Computed values

When Sr3Ru2S7 (I4/mmm) is calculated with MACE-MPA-0 (machine-learned potential), the lowest optical phonon at the zone centre (negative if imaginary) is 28.75 cm⁻¹.